DFT results

We ran RPBE//rev-vdW-DF2 on an adlayer of MoCp on Mo/Si-terminated tetragonal MoSi2(110) (1.61 nm² cell) (remark: not checked against measurements; lies above a mixture of thinner and denser layers in rev-vdW-DF2) and found that its mean formation energy per adsorbate (1.2 per nm², against Mo(s), CH4(g) and H2(g)) is 6.19 eV and its mean formation energy per adsorbate (3.1 per nm², against Mo(s), CH4(g) and H2(g)) is 6.53 eV.